Computed values

1. monoclinic ScNi5Ga7 in C2, neutral Ga-site vacancy (next to 7 Ga, 6 Ni and 1 Sc), 26-atom cell: OFR2 (remark: doubtful: the average over energy may be far from the value at the Fermi level itself, and can even change the other way) density of states N(E) averaged over approximately E_F ± 0.4 eV 0.456 states/eV per atom
2. tetragonal NbRh5Si in P4/mmm, Fe replacing Rh (11-fold site), 1 in 20: PBEsol density of states N(E) averaged over approximately E_F ± 0.4 eV 0.755 states/eV per atom, spin polarization P close to the Fermi level -6.49 %, total spin moment per cell 2.595 Bohr magnetons, maximum spin magnetic moment on a single atom 2.475 Bohr magnetons
3. cubic Sr4Ag in Pm-3m, neutral Ag-site vacancy, 35-atom cell: optB88-vdW density of states N(E) averaged over approximately E_F ± 0.4 eV 0.993 states/eV per atom
4. MgPd14In in P4/mmm: rev-vdW-DF2 density of states N(E) averaged over approximately E_F ± 0.4 eV 1.200 states/eV per atom
5. triclinic Zr2Ti2Se5Te3 in P1, neutral Zr-site vacancy (next to 4 Se and 2 Te), 36-atom cell: HSE12s density of states N(E) averaged over approximately E_F ± 0.4 eV 0.233 states/eV per atom
6. MnCo2Sn in Fm-3m, Ag substituting for Mn, 25% Ag: optB88-vdW density of states N(E) averaged over approximately E_F ± 0.4 eV 0.667 states/eV per atom, spin polarization P close to the Fermi level 7.19 %, total spin moment per cell 15.72 Bohr magnetons, maximum spin magnetic moment on a single atom 3.081 Bohr magnetons
7. NpTe in Fm-3m: LDA density of states N(E) averaged over approximately E_F ± 0.4 eV 3.619 states/eV per atom, spin polarization P close to the Fermi level 86.44 %, maximum spin magnetic moment on a single atom 3.849 Bohr magnetons
8. monoclinic SrNiAs2 in C2/c, Ge replacing As (4-fold site), 1 in 16: PBEsol density of states N(E) averaged over approximately E_F ± 0.4 eV 0.406 states/eV per atom
9. tetragonal MnFe2Pd4Ni5 in P4/mmm, Zn replacing Mn, 1 in 4: optPBE-vdW density of states N(E) averaged over approximately E_F ± 0.4 eV 0.929 states/eV per atom, spin polarization P close to the Fermi level -41.52 %, total spin moment per cell 50.51 Bohr magnetons, maximum spin magnetic moment on a single atom 3.259 Bohr magnetons
10. trigonal KTlAu2Te2 in P-3m1: PBEsol density of states N(E) averaged over approximately E_F ± 0.4 eV 0.064 states/eV per atom
11. monoclinic TaNb4Si3 in C2/c, neutral Nb-site vacancy, 32-atom cell: HSE06 density of states N(E) averaged over approximately E_F ± 0.4 eV 0.447 states/eV per atom
12. Hf2Pt9Bi in P4/mmm, neutral Pt vacancy (site 2 of 4), 24-atom cell: OFR2 density of states N(E) averaged over approximately E_F ± 0.4 eV 0.444 states/eV per atom
13. CrMn2Pt in P4/mmm, Cu substituting for Mn, 6.25% Cu: PBEsol (remark: doubtful) density of states N(E) averaged over approximately E_F ± 0.4 eV 0.914 states/eV per atom, spin polarization P close to the Fermi level -28.09 %, total spin moment per cell 13.86 Bohr magnetons, maximum spin magnetic moment on a single atom 2.480 Bohr magnetons
14. trigonal HfPt4Se9Te in P3m1, neutral Te on the Se site (site 4 of 9), 45-atom cell: rVV10 density of states N(E) averaged over approximately E_F ± 0.4 eV 0.301 states/eV per atom
15. orthorhombic YFe6Ga6 in Immm, neutral Y on the Fe site (site 2 of 2), 26-atom cell: SOGGA density of states N(E) averaged over approximately E_F ± 0.4 eV 0.649 states/eV per atom, spin polarization P close to the Fermi level -22.89 %, total spin moment per cell 18.49 Bohr magnetons, maximum spin magnetic moment on a single atom 1.996 Bohr magnetons
16. orthorhombic Sr2MgRh4As3 in C222: HSE06 density of states N(E) averaged over approximately E_F ± 0.4 eV 0.412 states/eV per atom
17. orthorhombic YRuSi in Pnma: PBEsol density of states N(E) averaged over approximately E_F ± 0.4 eV 0.675 states/eV per atom
18. trigonal Ir2HgO6 in P-31m: SCAN density of states N(E) averaged over approximately E_F ± 0.4 eV 0.615 states/eV per atom, spin polarization P close to the Fermi level -2.00 %, maximum spin magnetic moment on a single atom 0.423 Bohr magnetons
19. RuB2 in Pmmn, W substituting for Ru, 1 in 8: HSE06 density of states N(E) averaged over approximately E_F ± 0.4 eV 0.136 states/eV per atom
20. rhombohedral ordered Sn0.375Ge0.375Si0.25 in R3m, neutral Si-site vacancy (site 2 of 2), 32-atom cell: r2SCAN (remark: doubtful: a label or description may not fit the structure that was computed) density of states N(E) averaged over approximately E_F ± 0.4 eV 0.219 states/eV per atom
21. rhombohedral Pd6Ga8Al in R-3: HSE06 density of states N(E) averaged over approximately E_F ± 0.4 eV 0.214 states/eV per atom
22. monoclinic NbMo3S3Se5 in Cm: GFN1-xTB (tight binding) (remark: doubtful: it relaxed to a cell whose proportions differ from the given one's by over 8%) density of states N(E) averaged over approximately E_F ± 0.4 eV 0.407 states/eV per atom
23. monoclinic Zr4BTe4 in C2/m, P replacing Te (4-fold site), 1 in 12: r2SCAN+SOC density of states N(E) averaged over approximately E_F ± 0.4 eV 0.362 states/eV per atom
24. hexagonal Mn6Ge2P in P-62m, In replacing Ge, 1 in 6: PBEsol density of states N(E) averaged over approximately E_F ± 0.4 eV 0.868 states/eV per atom, spin polarization P close to the Fermi level 42.47 %, total spin moment per cell 26.73 Bohr magnetons, maximum spin magnetic moment on a single atom 2.792 Bohr magnetons
25. D019 Ni3In, vanadium replacing In, 25% V: optB88-vdW (remark: doubtful: the average over energy may be far from the value at the Fermi level itself, and can even change the other way) density of states N(E) averaged over approximately E_F ± 0.4 eV 1.060 states/eV per atom
26. monoclinic PtPd3Se8 in C2/m, neutral Se self-interstitial, 36-atom cell: r2SCAN+rVV10 density of states N(E) averaged over approximately E_F ± 0.4 eV 0.372 states/eV per atom
27. trigonal Mg3RhPt2 in P-3m1, Ca replacing Mg (next to 4 Pt and 4 Rh), 1 in 24: HSE06 density of states N(E) averaged over approximately E_F ± 0.4 eV 0.178 states/eV per atom
28. orthorhombic Ti2Ru3Ir3Al4 in Imm2, Fe replacing Ir (next to 6 Al, 4 Ir, 2 Ru and 2 Ti), 1 in 6: HSE06 density of states N(E) averaged over approximately E_F ± 0.4 eV 0.229 states/eV per atom
29. monoclinic Ca3Cu2Ga9 in C2/m, neutral Ga-site vacancy (8-fold site), 28-atom cell: AM05 density of states N(E) averaged over approximately E_F ± 0.4 eV 0.320 states/eV per atom
30. trigonal TaMoSi2C4 in P3m1, Ga replacing Mo, 1 in 4: PBEsol density of states N(E) averaged over approximately E_F ± 0.4 eV 0.355 states/eV per atom
31. tetragonal SrScSb in P4/nmm: PBEsol density of states N(E) averaged over approximately E_F ± 0.4 eV 1.189 states/eV per atom
32. tetragonal In in I4/mmm, substitutional Au, 1 in 32: PBEsol density of states N(E) averaged over approximately E_F ± 0.4 eV 0.432 states/eV per atom